Calculations on a sheet of FeSe in P4/nmm (4 layers) with DFT (LDA) (remark: doubtful) yield a cleavage energy of 0.39 J/m².
Calculations on ordered Hf0.5Zr0.5H2 in C2/m with DFT-PBEsol yield a density of electronic states g(E) within roughly 0.2 eV on either side of the Fermi level of 0.198 states/eV per atom.
With PW91, we obtain for the (11-20) surface of Zn2SeTe in R3m (8.4 Å film) an E_vac − E_CBM of 3.86 eV.
Calculations on a neutral vanadium vacancy in TiVC2 in R-3m (28-atom cell, μ_i = μ_i(pure element)) with PET-MAD-S 1.6 (machine-learned potential) yield a defect formation energy of 6.23 eV.
Calculations on the (100) face of PtGe2 in Pnnm (slab thickness = 8.6 Å) with DFT-PBE (remark: doubtful: it includes the strain energy of another functional's geometry) yield a γ_surf of 1.43 J/m².
With PET-OMat-S (machine-learned potential), we obtain for CrW in Pm-3m an alloy formation energy referenced to the Im-3m phases of chromium and tungsten of 26.86 meV per atom.
Calculations on 4H-NbSe2 in P-6m2 with PBE+D3(BJ) (remark: doubtful) yield a density of electronic states g(E) within roughly 0.4 eV on either side of the Fermi level of 0.707 states/eV per atom.
With DFT-PBEsol, we obtain for Li2SiO3 in Cmc21 a formation enthalpy of -2.61 eV atom⁻¹. In the lab, it shows a formation enthalpy of -1648.5 kJ/mol (298 K).
Calculations on As substituting for Se (site 4 of 4) in TaSSe in P3m1 (6.25% As) with PBE+D3(BJ) yield a density of electronic states g(E) within roughly 0.4 eV on either side of the Fermi level of 0.653 states/eV per atom.
With DFT-PBE, we obtain for the (100) face of ordered Sc0.6Al0.4N in C2/m (slab thickness = 10.4 Å) an E_vac − E_CBM of 3.41 eV.
With DFT-PBEsol, we obtain for the (100) face of Mg2Hg in Pnma (slab thickness = 6.1 Å) a density of electronic states g(E) within roughly 0.2 eV on either side of the Fermi level of 0.400 states/eV per atom.
With DFT (LDA), we obtain for Re2Ni4GaAl in C2/m a density of electronic states g(E) within roughly 0.2 eV on either side of the Fermi level of 1.160 states/eV per atom.
With PBE0@PBE, we obtain for the (100) face of ordered Sn0.5Si0.5O2 in Pmn21 (slab thickness = 7.4 Å) an E_vac − E_CBM of 5.25 eV.
Calculations on the (11-20) surface of TaNbC2 in P-6m2 (5.5 Å film) with DFT (LDA) yield a mean nearest-neighbor separation of 2.061 Å, a slab thickness between the outermost nuclei of 4.095 Å and a minimum nearest-neighbour distance of 2.016 Å.
Calculations on an Ir-on-Ru substitution in RuPt in P4/mmm (biaxial ε_∥ = -1.6% on (001), doping level 1/16) with DFT-PBEsol yield a substitutional energy of 0.07 eV.
Calculations on the (100) surface of WMoSi4 in C2/m (7.8 Å film) with PET-OMAD-S (machine-learned potential) yield a γ_surf of 2.45 J/m².
Calculations on the (001) surface of TiGeO4 in I41/a (7.7 Å film) with DFT-HSE06 yield a calculated minimum direct band gap of 4.525 eV.
Calculations on Cl substituting for S (site 1 of 3) in Zr2S3Se in P3m1 (1 in 12) with PBE+D3(BJ) yield a substitutional energy of -0.26 eV.
Calculations on hexagonal GaN with DFT-PBEsol yield a calculated bandgap energy of 1.77 eV. Experiment gives it a band gap of 3.36 eV (300 K, direct).
With DFT-PBE, we obtain for the (100) face of ordered Zr0.5Ti0.5O2 in P21 (slab thickness = 9.9 Å) an E_vac − E_CBM of 4.66 eV.
With optB88-vdW, we obtain for the (001) face of Ni2Cu3 in Immm (slab thickness = 18.6 Å) (remark: doubtful) a density of electronic states g(E) within roughly 0.2 eV on either side of the Fermi level of 0.772 states/eV per atom.
Calculations on a slab cut parallel to the (110) plane of WGeSi (ca. 14 Å thick) with DFT (LDA) yield a work function Φ of 4.63 eV.
With DFT-PBE, we obtain for GeSn2SiO8 in Imm2 a ρ_calc of 5.987 g/cm³, a mean nearest-neighbor separation of 1.876 Å, an a-axis lattice constant of 6.523 Å, a b-axis lattice constant of 6.558 Å, a c of 6.044 Å and an average nearest-neighbor distance around Si (CN = 6) of 1.859 Å.
With DFT (LDA), we obtain for the (11-20) face of ordered Ga0.2Al0.8P in R3m (slab thickness = 7.7 Å) a valence band maximum below the vacuum level of 5.85 eV.